Calculated properties

According to Stillinger-Weber (force field), Hg3SSeTe (space group P3m1) has an elastic constant C44 of 16.40 GPa, a Poisson's ratio (Hill average) of 0.351, a longitudinal speed of sound in a polycrystal of 3.005 km/s, a transverse speed of sound in a polycrystal of 1.441 km/s and an elastic Debye temperature of 157.5 K.
According to PET-OMAD-S+D3(BJ) (machine-learned potential), Bi4SeTe2 (space group R-3m, #166) has an elastic constant C44 of 38.31 GPa.
According to MACE-MPA-0 (machine-learned potential), WVN2 (space group P3m1) has an elastic constant C44 of 15.76 GPa.
At the MACE-MPA-0+D3(BJ) (machine-learned potential) level, AlGaN2 (space group P3m1, #156) shows an elastic constant C44 of 91.73 GPa, a Poisson's ratio (Hill average) of 0.251, a Vickers hardness (empirical estimate) of 16.13 GPa, a longitudinal speed of sound in a polycrystal of 8.240 km/s, a transverse speed of sound in a polycrystal of 4.754 km/s and an elastic Debye temperature of 707.5 K.
According to SevenNet-l3i5 (machine-learned potential), GaSnTi6 (space group P-6m2, #187) has an elastic constant C44 of 28.49 GPa.
According to GGA-PBEsol, Rh (space group Fm-3m) has an elastic constant C44 of 207.1 GPa. Experimentally, Rh (Fm-3m) has a C44 of 184 GPa (single crystal).
According to PET-OMat-S (machine-learned potential), Al2CoTi (space group R3m, #160) has an elastic constant C44 of 22.61 GPa, a Poisson's ratio (Hill average) of 0.412, a longitudinal speed of sound in a polycrystal of 5.361 km/s, a transverse speed of sound in a polycrystal of 2.074 km/s and an elastic Debye temperature of 286.1 K.
At the MACE-MPA-0 (machine-learned potential) level, CdPb2Se3 (space group P-3m1, #164) shows an elastic constant C44 of 22.26 GPa, a Poisson's ratio (Hill average) of 0.333, a longitudinal speed of sound in a polycrystal of 3.082 km/s, a transverse speed of sound in a polycrystal of 1.543 km/s and an elastic Debye temperature of 170.2 K.
At the PET-OMat-S (machine-learned potential) level, Pa (space group I4/mmm) shows an elastic constant C44 of 65.44 GPa and a Poisson's ratio (Hill average) of 0.317.
According to GGA-PBEsol, AlCs2H6Li (space group Fm-3m, #225) has an elastic constant C44 of 30.55 GPa and a Poisson's ratio (Hill average) of 0.348.
At the SevenNet-l3i5 (machine-learned potential) level, Ti4W2AlSn (space group R-3m) shows an elastic constant C44 of 12.86 GPa.
At the PET-OMAD-S (machine-learned potential) level, LiMg (space group P4/mmm, #123) (remark: doubtful) shows an elastic constant C44 of 27.76 GPa, a Poisson's ratio (Hill average) of 0.246, a longitudinal speed of sound in a polycrystal of 5.910 km/s, a transverse speed of sound in a polycrystal of 3.429 km/s and an elastic Debye temperature of 418.7 K.